[PBE+U] Rb₂LaV₂O₇ in P1̄: net magnetization = 0.1 μB per atom
[PBE+U] Rb2CrW3O12 in C2/m: net magnetization = 0.1 μB per atom
[PBE+U] Ba₃Ir₂CrO₉ in P6₃/mmc: net magnetization = 0.0 μB per atom
[DFT (r2SCAN)] MoFe₂B₄ in Immm: net magnetization = 0.3 μB per atom
[DFT-PBE] FeCo₂Ga₂ in Pmma: net magnetization = 0.8 μB per atom
[DFT (r2SCAN)] MnTe in Fm3̄m (remark: not the ground state): net magnetization = 2.4 μB per atom
[DFT-PBEsol] Co₃Au₃Sn₂ in Amm2: net magnetization = 0.5 μB per atom
[LDA+U] CdNiCl4 in C2/m: net magnetization = 0.3 μB per atom
[WC] AlV2O4 in Fd-3m, started as Fd-3m: net magnetization = 0.6 μB per atom
[DFT (LDA)] Co2B in I4/mcm, +1% biaxial strain in the (001) plane (remark: doubtful): net magnetization = 0.5 μB per atom [measured: unstrained Co2B (I4/mcm): saturation moment per atom 0.507 μB (printed per 3d atom)]
[DFT-PBEsol] WTi₂VO₈ in C222, uniaxial strain ε = +1.2% along [010]: net magnetization = 0.2 μB per atom
[r2SCAN+rVV10] Fe₂AsCl in P6̄m2: net magnetization = 1.4 μB per atom
[DFT-PBE] Mn in Im3̄m (remark: not the ground state): net magnetization = 0.9 μB per atom
[DFT-PBE] CoSbO₄ in I4̄m2, (100) in-plane biaxial strain of -0.8% (remark: doubtful): net magnetization = 0.2 μB per atom
[WC] Fe₂CoNi₅ in Pmmm: net magnetization = 1.3 μB per atom
[AM05] MnCoAs in P4/nmm: net magnetization = 1.0 μB per atom
[PW91] LaFeSi in I41md: net magnetization = 0.5 μB per atom
[PW91] Mn6AuGaC2 in P4/mmm, +1% biaxial strain in the (100) plane, other dimensions held: net magnetization = 1.5 μB per atom
[DFT (r2SCAN)] Ca₃VCAs₂ in P6̄m2: net magnetization = 0.3 μB per atom
[LDA (VWN)] VPtTe4 in P2/m, +3% biaxial strain in the (100) plane: net magnetization = 0.3 μB per atom
[PBE+D3(BJ)] VPtSe2Te2 in P2/m: net magnetization = 0.2 μB per atom
[r2SCAN+rVV10] NaAgCr2F8 in Immm: net magnetization = 0.5 μB per atom
[PBE+D3(BJ)] WVS₂Se₂ in P3m1, (0001) in-plane biaxial strain of +3%: net magnetization = 0.1 μB per atom
[PBE0] MgVO₃ in Cmcm: net magnetization = 0.2 μB per atom
[DFT (r2SCAN)] Pb2TiRuO6 in Pmm2, -0.8% biaxial strain in the (001) plane: net magnetization = 0.2 μB per atom
[DFT (r2SCAN)] Nd₂CuO₄ in I4/mmm: net magnetization = 0.8 μB per atom
[DFT-PBEsol] WV2MoO10 in P-4 (remark: doubtful: the k-mesh, or the interpolation on it, may be too coarse): net magnetization = 0.1 μB per atom
[DFT (r2SCAN)] Mn₅CdS in P4/mmm, using the Mn₅CdSe cell parameters: net magnetization = 0.0 μB per atom
[DFT-PBE] Sr2TiRuO6 in I4/m, +0.5% biaxial strain in the (001) plane: net magnetization = 0.2 μB per atom
[DFT-PBE] CoAgSnSb in Pmn2₁: net magnetization = 0.2 μB per atom
[LDA (VWN)] Fe₂MnPt₃Ni₂ in Cmmm: net magnetization = 1.4 μB per atom
[PBE+U] RbFeMo₂O₈ in P3̄m1, uniaxial strain ε = +3% along [11̄00]: net magnetization = 0.4 μB per atom